Computed values

PBEsol+DMFT gives CoAsTe (Pmn21, no. 31) a largest lasting moment of a d shell in the paramagnet of 0.058 μB, a largest instantaneous moment of a d shell of 1.332 μB and a mass enhancement of the quasiparticles of 1.205.
SevenNet-l3i5 (machine-learned potential) gives iron platinum antimonide (FePt2Sb) (I4/mmm, no. 139) (remark: without LO-TO splitting) a highest zone-center phonon of 184 cm-1.